otherwise Cl-terminated Si(001)-2×1, band of the bend of SiH bonded to two Cl and Si (the lower in wavenumber of 2 such; one mode per cell) at the reacting site after the step SiHCl3(g) → SiHCl2* + Cl* (at the two atoms of one dimer (bare Si and bare Si)), 2.4 nm² cell; DFT-PBEsol (remark: not checked against measurements; the product may have lower forms); IR intensity per cell with the field normal to the surface 44 km/mol